Calculated properties

According to DFT-LDA, Sn₂SiGe₃ (No. 119) (remark: doubtful: it includes the strain energy of another functional's geometry) has a formation energy of 0.1 eV per atom.
At the optB88-vdW level, Ca4Ag3PdZn2 (C2) (remark: doubtful: it includes the strain energy of another functional's geometry) shows a formation energy of -0.5 eV per atom.
At the DFT (PBEsol) level, HfZrTi₂Te₆ (No. 6) shows a formation energy of -0.8 eV per atom.
According to SevenNet-0 (machine-learned potential), LiSb₃O₄Cl₂ (No. 38) has a formation energy of -1.4 eV per atom.